{"compound": "V2IrTe6", "space_group": "C2/m, #12", "method": "DFT-HSE06", "N(E) within ~0.2 eV of EF [states/eV per atom]": 0.182, "spin polarisation of the electronic states near the Fermi level [%]": 12.25, "max. atomic spin moment ms [Bohr magnetons]": 2.010}